Computed values

Calculations on the gas-phase reaction MoCl5 + Si(OH)(NH2)3 → Mo(OSi(NH2)3)Cl4 + HCl (second reactant: a molecular model of a silanol on nitride; surface modeled: silicon nitride) with transition-state theory with Eckart tunneling on PW6B95-D3(BJ)//ωB97X-D3(BJ) (remark: not checked against measurements; overstated, as the saddle lies below the reactants) yield a log10 of the rate constant in cm³ molecule⁻¹ s⁻¹ (100 °C, high-pressure limit) of -14.2, a log10 of the rate constant in cm³ molecule⁻¹ s⁻¹ (200 °C, high-pressure limit) of -14.6, a log10 of the rate constant in cm³ molecule⁻¹ s⁻¹ (300 °C, high-pressure limit) of -14.7 and a log10 of the rate constant in cm³ molecule⁻¹ s⁻¹ (400 °C, high-pressure limit) of -14.9. Calculations on the gas-phase ligand exchange SiCl4 + AlI3 → SiCl3I + AlClI2 with transition-state theory with Eckart tunneling on r²SCAN-D4//ωB97X-D3(BJ) (remark: not checked against measurements) yield a log10 of the rate constant in cm³ molecule⁻¹ s⁻¹ (100 °C, high-pressure limit) of -25.8, a log10 of the rate constant in cm³ molecule⁻¹ s⁻¹ (200 °C, high-pressure limit) of -23.5, a log10 of the rate constant in cm³ molecule⁻¹ s⁻¹ (300 °C, high-pressure limit) of -22.0 and a log10 of the rate constant in cm³ molecule⁻¹ s⁻¹ (400 °C, high-pressure limit) of -21.0. Calculations on the exchange reaction Si(CH3)4(g) + BH3(g) → SiH(CH3)3(g) + BH2CH3(g) with transition-state theory with Eckart tunneling on PBE0-D3(BJ)//ωB97X-D3(BJ) (remark: not checked against measurements) yield a log10 of the rate constant in cm³ molecule⁻¹ s⁻¹ (100 °C, high-pressure limit) of -18.8, a log10 of the rate constant in cm³ molecule⁻¹ s⁻¹ (200 °C, high-pressure limit) of -17.6, a log10 of the rate constant in cm³ molecule⁻¹ s⁻¹ (300 °C, high-pressure limit) of -16.9 and a log10 of the rate constant in cm³ molecule⁻¹ s⁻¹ (400 °C, high-pressure limit) of -16.3. Calculations on the protonolysis reaction Al(CH3)2Cl(g) + HCOOH(g) → Al(HCOO)(CH3)2(g) + HCl(g) with transition-state theory with Eckart tunneling on r²SCAN-D4//ωB97X-D3(BJ) (remark: the same calculation in ωB97M-V missed its lab check on rates; overstated, as the saddle lies below the reactants) yield a log10 of the rate constant in cm³ molecule⁻¹ s⁻¹ (100 °C, high-pressure limit) of -11.8, a log10 of the rate constant in cm³ molecule⁻¹ s⁻¹ (200 °C, high-pressure limit) of -12.3, a log10 of the rate constant in cm³ molecule⁻¹ s⁻¹ (300 °C, high-pressure limit) of -12.5 and a log10 of the rate constant in cm³ molecule⁻¹ s⁻¹ (400 °C, high-pressure limit) of -12.6. Calculations on the gas-phase silylation Hf(CH3O)4 + Si2H6 → Hf(CH3O)3(SiH3) + SiH3OCH3 with transition-state theory with Eckart tunneling on PW6B95-D3(BJ)//ωB97X-D3(BJ) (remark: not checked against measurements) yield a log10 of the rate constant in cm³ molecule⁻¹ s⁻¹ (100 °C, high-pressure limit) of -25.7, a log10 of the rate constant in cm³ molecule⁻¹ s⁻¹ (200 °C, high-pressure limit) of -23.4, a log10 of the rate constant in cm³ molecule⁻¹ s⁻¹ (300 °C, high-pressure limit) of -21.8 and a log10 of the rate constant in cm³ molecule⁻¹ s⁻¹ (400 °C, high-pressure limit) of -20.6. With transition-state theory with Eckart tunneling on CCSD(T)//ωB97X-D3(BJ), we obtain for the exchange reaction BBr3(g) + Al(CH3)3(g) → BBr2CH3(g) + Al(CH3)2Br(g) (remark: not checked against measurements; overstated, as the saddle lies below the reactants; its basis overbinds saddles with such heavy atoms, so the barrier is probably too low) a log10 of the rate constant in cm³ molecule⁻¹ s⁻¹ (100 °C, high-pressure limit) of -15.9, a log10 of the rate constant in cm³ molecule⁻¹ s⁻¹ (200 °C, high-pressure limit) of -15.6, a log10 of the rate constant in cm³ molecule⁻¹ s⁻¹ (300 °C, high-pressure limit) of -15.4 and a log10 of the rate constant in cm³ molecule⁻¹ s⁻¹ (400 °C, high-pressure limit) of -15.2. Calculations on gas-phase protolytic ligand exchange between Zn(C2H5)2 and CH3CH(CH3)OH forming Zn(CH3CH(CH3)O)(C2H5) and C2H6 with transition-state theory with Eckart tunneling on ωB97M-V//ωB97X-D3(BJ) (remark: this method missed its lab check on rates) yield a log10 of the rate constant in cm³ molecule⁻¹ s⁻¹ (100 °C, high-pressure limit) of -23.5, a log10 of the rate constant in cm³ molecule⁻¹ s⁻¹ (200 °C, high-pressure limit) of -22.0, a log10 of the rate constant in cm³ molecule⁻¹ s⁻¹ (300 °C, high-pressure limit) of -21.0 and a log10 of the rate constant in cm³ molecule⁻¹ s⁻¹ (400 °C, high-pressure limit) of -20.2. With transition-state theory with Eckart tunneling on ωB97M-V//ωB97X-D3(BJ), we obtain for the gas-phase protolysis Pt(MeCp)(CH3)3 + HCl → Pt(CH3)3Cl + MeCpH (MeCpH: 1-methylcyclopentadiene) (remark: this method missed its lab check on rates; a lower saddle may exist) a log10 of the rate constant in cm³ molecule⁻¹ s⁻¹ (100 °C, high-pressure limit) of -24.4, a log10 of the rate constant in cm³ molecule⁻¹ s⁻¹ (200 °C, high-pressure limit) of -22.1, a log10 of the rate constant in cm³ molecule⁻¹ s⁻¹ (300 °C, high-pressure limit) of -20.5 and a log10 of the rate constant in cm³ molecule⁻¹ s⁻¹ (400 °C, high-pressure limit) of -19.4.